Calculated properties

HSE06 gives InSbSe (Pnma) a calculated Eg of 1.58 eV.
G0W0 with spin-orbit coupling predicts that AgCdGaTe3 (I-42d) has a calculated Eg of 1.12 eV.
HSE06 predicts that huebnerite MnO4W has a calculated Eg of 3.17 eV.
HSE06 gives O6RuY3 (R-3) a calculated Eg of 2.17 eV.
r2SCAN gives GaAl2(PO4)3 (C2) a calculated Eg of 5.97 eV.
r2SCAN+U gives Na2O9Ti4 (C2/m) a calculated Eg of 3.69 eV.
HSE06 gives NaInSi2O6 (C2/c) a calculated Eg of 5.66 eV.
HSE06 predicts that CaMg2Sb2 (P-3m1) has a calculated Eg of 1.35 eV.
HSE06 gives Ca4N2BrF (R-3m) a calculated Eg of 3.23 eV.
HSE06 predicts that Bi3O6Y (R-3) has a calculated Eg of 3.51 eV.
HSE06 gives ordered AlSb0.5P0.5 (I-42d) a calculated Eg of 1.81 eV.
DD-r2SCANH with spin-orbit coupling gives MgAl2SnN4 (I-42m) a calculated Eg of 4.06 eV.
r2SCAN gives B2Fe7Sc3 (P6_3/mmc) a calculated Eg of 0.00 eV.
HSE06 predicts that Mg7N6Si (Ibam) has a calculated Eg of 2.80 eV.
HSE06 predicts that BeSiAsP (Cc) has a calculated Eg of 1.69 eV.
r2SCAN+U predicts that F6GaMo (R-3) has a calculated Eg of 4.40 eV.
HSE06 gives AgAlTeSe (Cc) a calculated Eg of 2.10 eV.
HSE06 predicts that Cd2Hg2Te5Zn (I-4m2) has a calculated Eg of 0.88 eV.
HSE06 predicts that Li8MnO6 (R-3) has a calculated Eg of 3.86 eV.
HSE06 predicts that O6Ta2Zn (Imm2) has a calculated Eg of 4.47 eV. In the lab, O6Ta2Zn (Pbcn) shows a band gap of 4.36 eV.
r2SCAN predicts that Fe4HfTa (P-3m1) has a calculated Eg of 0.00 eV.
r2SCAN+rVV10 gives Na2MgCl4 (Pbam) a calculated Eg of 5.80 eV.
HSE06 predicts that AgTeTl (Pnma) has a calculated Eg of 1.15 eV.
r2SCAN gives As2SnZn (R-3m) a calculated Eg of 0.00 eV. As measured, As2SnZn (chalcopyrite, I-42d) has a band gap of 0.73 eV (300 K).
r2SCAN+rVV10 predicts that CuAu-type In0.5Ga0.5As has a calculated Eg of 0.35 eV. Experiment gives In0.5Ga0.5As (alloy) a band gap of 0.8 eV (polycrystal, 100 K, direct, n = 5e16 to 2.5e18 cm-3, photoconductivity).
GW (G₀W₀@HSE06) predicts that ordered MgSe0.5S0.5 (R3m) has a calculated Eg of 4.93 eV.
HSE06 gives HfSe6Zr2 (P-3m1) a calculated Eg of 1.11 eV.
r2SCAN predicts that pyrite-type SiO2 (Pa-3) has a calculated Eg of 5.37 eV. In experiments on SiO2 (α-quartz, P3121), the band gap is 8.9 eV.
G0W0 with spin-orbit coupling predicts that Br2FOP (P2_1/c) has a calculated Eg of 7.58 eV.
r2SCAN+rVV10 predicts that Ba2S3 (C2/m) has a calculated Eg of 1.95 eV.
HSE06 predicts that RaSrNBr (R-3m) has a calculated Eg of 2.15 eV.
r2SCAN predicts that HfFeSb (Pnma) has a calculated Eg of 0.00 eV.